crystal, space group, system, functional, remark, result
cubic Y₂O₃, -, "potassium interstitial migration, path: the lowest for long-range travel, charge +1", r2SCAN, not checked against measurements, "migration barrier 1.59 eV; migration volume (positive if pressure raises the barrier) 5.2 Å^3; strain derivative of the migration barrier for biaxial strain in the (001) plane (tensile positive), minimum over orientations -119 meV/%; strain derivative of the migration barrier for biaxial strain in the (001) plane (tensile positive), maximum over orientations -1 meV/%; lower limit over orientations of the slope of hopping barrier versus tensile strain, uniaxial loading along [110] -91 meV/%; max. dE_m/dε over orientations (uniaxial stress ∥ [110], tensile ε > 0) 66 meV/%"
tetragonal Ta, P4₂/mnm, manganese interstitial migration, PBEsol on r2SCAN geometries, not checked against measurements; activation energies built on it missed their lab check, migration energy along [001] 1.36 eV; migration energy for three-dimensional diffusion 1.39 eV
hexagonal VN, P-6m2, "hafnium diffusing by the vacancy mechanism, occupying the V lattice site, associated with a missing V atom", PBEsol on r2SCAN geometries, not checked against measurements; a structure wasn't relaxed in its final electronic state; activation energies built on it missed their lab check, "migration energy in the (001) plane 2.95 eV; upper bound on the barrier to 3D long-range migration, Em 3.09 eV; highest saddle-point energy for solute jumps, relative to the most stable solute–vacancy pair 2.20 eV"
diffusion of the interstitial F along the (112)[1-10] symmetric tilt grain boundary in C11b MoSi2, -, -, PBEsol, not checked against measurements; some host atoms leave their sites in the lowest form; not relaxed in its magnetic state, "migration barrier along [11-1] 1.62 eV; lowest-direction migration energy relative to bulk 1.32 eV; migration barrier in the easiest direction minus the bulk's, plus the segregation energy -1.89 eV"